With DFT-LDA, we obtain for PdAg2 [P-3m1] (remark: doubtful) a mean Fermi velocity of 8.056 10⁵ m/s.
With hybrid DFT (HSE06), we obtain for ScCoC2 [Amm2, no. 38] (remark: doubtful) a mean Fermi velocity of 2.798 10⁵ m/s.
Calculations on ScNb2Zn [P4/mmm, no. 123] with LAK (remark: doubtful) yield a mean Fermi velocity of 2.637 10⁵ m/s.
Calculations on V2CuSi [P4/mmm, no. 123] (lattice fixed to that of V2CuAl) with AM05 (remark: doubtful) yield a mean Fermi velocity of 3.665 10⁵ m/s.
With HSE03, we obtain for SrLa2Ag [P4mm, no. 99] (remark: doubtful) a mean Fermi velocity of 2.461 10⁵ m/s.
With DFT (r2SCAN), we obtain for TaWNbRu [F-43m] (remark: doubtful) a mean Fermi velocity of 3.248 10⁵ m/s.
Calculations on AuZn [P-6m2, no. 187] with hybrid DFT (HSE06) (remark: doubtful) yield a mean Fermi velocity of 11.37 10⁵ m/s.
Calculations on TiHf2Ga [P4/mmm, no. 123] (lattice fixed to that of TiNb2Ga) with r2SCAN-L (remark: doubtful) yield a mean Fermi velocity of 2.276 10⁵ m/s.